UY$_{2}$Ca$_{3}$As$_{6}$ (C2/m, monoclinic) was studied in r2SCAN shifted to the HSE06 gap + SOC, where its refractive index n for 589 nm light polarised at 38° to the c axis equals 3.85, its refractive index along the b axis at 589 nm equals 4.03 and its 589 nm refractive index along an indicatrix axis inclined at 19° to a equals 4.07.

Ag$_{3}$SF (P2$_{1}$/c, monoclinic) was studied in r2SCAN, where its average electron effective mass equals 0.68 m₀.